DFT results

With TASK, we obtain for Hf replacing Al near the interface of an amorphous HfO₂ layer on amorphous Al₂O₃ (distance to interface 1 = 1.1 Å, in a-Al₂O₃, O coordination number 5) (remark: one site in one model; a metastable level in HSE06; not converged with the cell's size; the same calculation in HSE06 missed its lab check) a transition level above valence band of amorphous HfO2 (0/-1) of 3.92 eV.
With HISS, we obtain for Ge replacing Hf near the interface of an amorphous HfO₂ layer on amorphous SiO₂ (distance to interface 2 = 0.1 Å, in a-HfO₂, O coordination number 7) (remark: one site in one model; a metastable level in HSE06; includes a wider rearrangement of the stack; not converged with the cell's size; the same calculation in HSE06 missed its lab check) a transition level above valence band of amorphous HfO2 (-1/-2) of 3.10 eV.
Calculations on a germanium vacancy close to the Ge(001)/HfO₂ interface (in Ge, 1.8 Å from interface 1 (upper Ge(001) face in contact with HfO₂), site coordinated by 4 Ge) with HSE (remark: one site in one model; one charge is only metastable; includes a wider rearrangement of the stack; not converged with the cell's size; this method missed its lab check) yield a transition level above valence band of amorphous HfO2 (-2/-3) of 3.94 eV, a transition level below conduction band of amorphous HfO2 (-2/-3) of 1.61 eV, a transition level above valence band of Ge (-2/-4) of 1.63 eV, a transition level below conduction band of Ge (-2/-4) of -0.96 eV, a transition level above valence band of amorphous HfO2 (-2/-4) of 3.50 eV and a transition level below conduction band of amorphous HfO2 (-2/-4) of 2.06 eV.
Calculations on an In vacancy near the interface of HfO₂ on In-terminated InAs(001) (in InAs, 1.0 Å from HfO₂/InAs interface 2, lower cation-terminated InAs(001) face, site coordinated by 2 As and 2 O) with HSE (remark: one site in one model; one charge is only metastable; the defect moves or rebonds away from this site; this method missed its lab check) yield a transition level above valence band of amorphous HfO2 (+3/+1) of 2.43 eV, a transition level below conduction band of amorphous HfO2 (+3/+1) of 3.12 eV, a transition level above valence band of InAs (+1/0) of 0.98 eV, a transition level below conduction band of InAs (+1/0) of -0.73 eV, a transition level above valence band of amorphous HfO2 (+1/0) of 3.13 eV and a transition level below conduction band of amorphous HfO2 (+1/0) of 2.43 eV.
With HSE, we obtain for interstitial gallium near the interface between amorphous HfO₂ and the underlying amorphous InGaZn₄O₇ (on the a-HfO₂ side, 0.1 Å from interface 2, bonds to O: 5 at charge +3, 5 at charge +1) (remark: one site in one model; one charge is only metastable; this method missed its lab check) a transition level above valence band of amorphous HfO2 (+3/+1) of 3.13 eV and a transition level below conduction band of amorphous HfO2 (+3/+1) of 2.42 eV.